Simulation summary

We ran PET-OMAD-S (machine-learned potential) on Nb4Ru3Al (space group P4/mmm) and found that its Voigt–Reuss–Hill shear modulus is 61.59 GPa, its VRH-averaged elastic modulus E is 166.8 GPa, its elastic stiffness coefficient c11 is 306.0 GPa, its elastic stiffness coefficient c12 is 119.9 GPa, its elastic stiffness coefficient c13 is 160.9 GPa and its elastic stiffness coefficient c33 is 228.2 GPa.
When Cd3SnTe4 (space group I-42m) is calculated with mBEEF (remark: doubtful: it includes the strain energy of another functional's geometry), the ΔEf is -0.4 eV/atom.
When monoclinic Ga3AlN2As2 (space group Cm) is calculated with AM05, the mean density of states in a window of roughly ±0.2 eV centred on EF is 0.122 states/eV per atom.
When hexagonal Hf2NS (space group P6_3/mmc) is calculated with PBEsol, the ΔEf is -1.7 eV/atom.